Simulation summary

AlMn2Si [I4mm] / r²SCAN / lowest zone-center optical phonon frequency (negative if imaginary): 183.1 cm^-1
BaBi [P-62m] / GGA-PBEsol / lowest zone-center optical phonon frequency (negative if imaginary): 40.37 cm^-1
AlGaSb2 [Pmm2] / PET-OMat-S (machine-learned potential) / lowest zone-center optical phonon frequency (negative if imaginary): 45.18 cm^-1
CsO4Rb2Tc [I-4] / r2SCAN+D3(BJ) / lowest zone-center optical phonon frequency (negative if imaginary): 49.57 cm^-1 / direction-averaged optical dielectric constant: 3.161 / zero-frequency electronic refractive index (directional average): 1.778